Simulation summary

compound, theory, remark, thermochemical threshold Eth(0 K) [eV]
F-loss channel forming GeFBr2⁻ in DEA to gaseous GeF2Br2, ωB97M-V//ωB97X-D3(BJ), not checked against measurements, 1.16